Calculated properties

Calculations on beryllium substituting for gallium at the 180-degree domain wall on (10-10) in wurtzite GaN (zigzag inversion domain boundary (IDB*), charge state q = -1, one defect per 99 Å² of wall, planar wall motion) with LDA on r2SCAN+rVV10 geometries (remark: not checked against measurements; uncorrected for its images' field, which can attract the wall) yield a barrier for the wall to step through the defect (easier direction) of 3.269 eV, a barrier for the wall to step through the defect (harder direction) of 3.392 eV, a highest overall climb for the wall to pass the defect (easier direction) of 3.597 eV and a highest overall climb for the wall to pass the defect (harder direction) of 3.597 eV.
With ωB97M-V//r2SCAN+rVV10, we obtain for an inhibitor layer of acetic acid (bound by AcOH + OH* → C2H3O2* + H2O) on amorphous HfO2 with 6.7 OH per nm² (1.19 nm² cell) (remark: r2SCAN+rVV10 missed its lab check on layers' densities and losses; one patch of a glass that a learned potential made) a reaction energy per added molecule (from 5 to 5.9 per nm²) of -0.21 eV and a reaction energy per added molecule (from 5.9 to 6.7 per nm²) of 0.13 eV.
Calculations on the reaction Ru(cymene)(tmm)* → Ru(CH2C(CH)CH2)(cymene)* + H* on Ru(0001) precovered with 5.0 H per nm² (1.59 nm² cell, cymene: p-cymene, tmm: trimethylenemethane) with harmonic transition-state theory on optB88-vdW//rev-vdW-DF2 (remark: the same calculation in rev-vdW-DF2 missed its lab check on clean surfaces' barriers; the search may have missed a lower arrangement of the layer; any barrier to entering the layer is left out; may be too fast, as any rise to the separated fragments isn't counted) yield a log10 of the reaction probability per collision from the gas (300 °C, if the layer doesn't block it) of 0.0.
Calculations on the gas-phase ion-pair formation e⁻ + Si(CH2SiMe3)(OMe)3 → Si(CH2SiMe3)(OMe)2⁺ + OCH3⁻ + e⁻ with r2SCAN-D4//ωB97X-D3(BJ) (remark: not checked against measurements) yield a thermochemical threshold energy at 0 K of 9.14 eV.
With vdW-DF-cx, we obtain for the fcc Rh(111) / one sheet of h-BN / fcc Rh(111) junction (listed from the bottom up, matched at 13:16:13 surface cells, strained by up to 1.8%, each crystal's close-packed rows turned from the last one's by 14° then 14°, the two leads aligned, taking the sheet's zigzag rows) (remark: the same calculation in r2SCAN missed its lab check; an idealized interface; a layer is distorted or partly rebuilt) a work of adhesion (between the h-BN and the upper Rh) of 1.00 J/m².
Calculations on an isolated pair of neutral Ti and Zr atoms (lowest electronic state found, spin-unrestricted) with scalar-relativistic ωB97M-V (remark: unlike r2SCAN's) yield a net number of unpaired spins (0.3 Å apart) of 0.00, a net number of unpaired spins (1.2 Å apart) of 2, a net number of unpaired spins (1.3 Å apart) of 2, a net number of unpaired spins (1.4 Å apart) of 2, a net number of unpaired spins (1.5 Å apart) of 2 and a net number of unpaired spins (1.6 Å apart) of 2.
With HSE06 on r2SCAN+rVV10 geometries, we obtain for a two-layer vdW heterostructure stacked AbA CbC with MoSe2 beneath MoSSe (Se-Mo-S from the bottom) (stacking order: bottom → top, anions: uppercase, in-plane lattices: strained to match) (remark: not checked against measurements) a valence band maximum relative to the vacuum above (at Γ) of -6.309 eV, a share of the valence band maximum on layer 1 from the bottom of 19 %, a share of the valence band maximum on layer 2 from the bottom of 81 %, a conduction band minimum relative to the vacuum above (at K) of -4.582 eV, a share of the conduction band minimum on layer 1 from the bottom of 0.00 % and a share of the conduction band minimum on layer 2 from the bottom of 100 %.
Calculations on Ce-doped monoclinic HfO2 (P21/c) with 6.25% of cation sites substituted (ε_xx = ε_yy = -2% referred to the polar phase's (111) plane, this phase's own lowest-energy orientation, one SQS realization, Hf30Ce2O64) with r2SCAN+rVV10 (remark: not checked against measurements; the monoclinic phase is strongly distorted) yield a mean static permittivity (at fixed strain) of 22.8, a static permittivity normal to the film (at fixed strain, with its long axis at about 55° to the film's normal, its twofold axis at about 55° to the film's normal and the normal within its acute angle) of 22.0, a mean optical permittivity of 4.71, a lowest principal static permittivity (at fixed strain) of 15.9, a middle principal static permittivity (at fixed strain) of 21.5 and a highest principal static permittivity (at fixed strain) of 31.0.
With optB88-vdW//r2SCAN+rVV10, we obtain for the reaction O-H* + MoO2(acac)2 → O-MoO2(acac)* + Hacac (MoO2(acac)2 = bis(acetylacetonato)dioxomolybdenum) on β-Si3N4(0001) with 6.0 OH and 6.0 NH per nm² (1.50 nm² cell) (remark: not checked against measurements; the slab has a lower form) a reaction energy (from the separated reactants to the adsorbed products) of -1.23 eV, a reaction energy (from the separated reactants to the separated products) of -0.42 eV and a desorption energy of the gaseous product of 0.81 eV.
With r2SCAN ΔSCF on r2SCAN+rVV10 geometries, we obtain for a C atom (in C2H6Al; bonded to 3 H and Al, and to W of the surface) of reacted AlMe2Cl (split into C2H6Al (on W) and Cl (on W)) on clean W(110) (coverage = 0.88/nm2) (remark: its lab check passed, but had no case like this; other products may be lower) a core-level C 1s binding energy (from the Fermi level, calibrated to one measured line) of 283.37 eV.
Calculations on the etch reaction 1/2 Cu2O(s) + Hacnac(g) → Cu(acnac)(g) + 0.5 H2O(g) (acnac = 4-iminopent-2-en-2-olate) of Cu2O bulk phase (Pn-3m) with HSE06-D3(BJ)//r2SCAN+rVV10 (remark: only r2SCAN+rVV10 has a lab check's verdict) yield an overall reaction energy per atom removed of 1.80 eV.
With LAK ΔSCF on r2SCAN geometries, we obtain for a Zn atom (neighbours O at 1.92, 1.98 and 2.00 Å; H at 1.68 Å; nearest metal In at 2.79 Å; 1.68 Å from the defect) at interstitial H (charge -1; as H on metal; nearest metals Zn at 1.7 Å, In at 1.9 Å, Zn at 2.5 Å, Ga at 3.0 Å and In at 3.1 Å) in amorphous oxide with a metal composition of In:Ga:Zn = 3:1:1 (remark: not checked against measurements; a learned potential made the glass; usually not the lowest form at this charge; without the cell's charged background, about 0.2 eV higher per unit of positive charge) a core-level Zn 2p binding-energy shift (relative to its element's mean in the defect-free film) of 0.17 eV.